Simulation summary

Within MACE-MPA-0 (machine-learned potential), PbB₂GeO₆ (space group R-3) is found to have a G_VRH of 54.01 GPa, an aggregate Young's modulus Y (VRH) of 140.8 GPa, an elastic constant C11 of 263.6 GPa, an elastic constant C12 of 77.89 GPa, an elastic constant C13 of 83.31 GPa and an elastic constant C33 of 126.9 GPa.
Rb₂NaTcO₄ (space group I-4) was studied in PBEsol, where its G_VRH equals 16.85 GPa, its aggregate Young's modulus Y (VRH) equals 43.71 GPa, its elastic constant C11 equals 84.20 GPa, its elastic constant C12 equals 25.29 GPa and its elastic constant C13 equals 24.46 GPa.
Within EAM (force field), Ta2W2Cu (space group I4/mmm) is found to have a G_VRH of 87.00 GPa, an aggregate Young's modulus Y (VRH) of 225.7 GPa, an elastic constant C11 of 286.9 GPa, an elastic constant C12 of 148.9 GPa, an elastic constant C13 of 141.7 GPa and an elastic constant C33 of 237.3 GPa.
Ti₃Zn₂In (space group P4/mmm) was studied in SevenNet-0 (machine-learned potential), where its G_VRH equals 26.10 GPa, its aggregate Young's modulus Y (VRH) equals 72.38 GPa, its elastic constant C11 equals 130.9 GPa, its elastic constant C12 equals 98.22 GPa, its elastic constant C13 equals 93.13 GPa and its elastic constant C33 equals 127.6 GPa.
Within EAM (force field), Pd₂Pt₂Al (space group C2/m) is found to have a G_VRH of 58.05 GPa, an aggregate Young's modulus Y (VRH) of 160.5 GPa, a Poisson's ratio (Hill) of 0.382, a longitudinal wave speed cL in a polycrystal of 4.647 km/s, a transverse elastic wave velocity in the polycrystal of 2.029 km/s and a Debye temperature ΘD from the average sound velocity of 277.6 K.
Pt₄TiGa₃Ge₄ (space group P-43m) was studied in MACE-MPA-0 (machine-learned potential), where its G_VRH equals 24.27 GPa, its aggregate Young's modulus Y (VRH) equals 67.50 GPa, its elastic constant C11 equals 125.1 GPa, its elastic constant C12 equals 91.85 GPa, its elastic constant C44 equals 31.27 GPa and its Poisson's ratio (Hill) equals 0.391.
Within PBEsol, NaSrSb (space group F-43m) is found to have a G_VRH of 13.82 GPa, an aggregate Young's modulus Y (VRH) of 35.23 GPa, an elastic constant C11 of 46.92 GPa, an elastic constant C12 of 15.71 GPa and an elastic constant C44 of 12.74 GPa.
Within PBEsol, SrW₂O₆ (space group C2/m) is found to have a G_VRH of 48.40 GPa, an aggregate Young's modulus Y (VRH) of 126.6 GPa, a Poisson's ratio (Hill) of 0.308, a longitudinal wave speed cL in a polycrystal of 4.875 km/s and a transverse elastic wave velocity in the polycrystal of 2.568 km/s.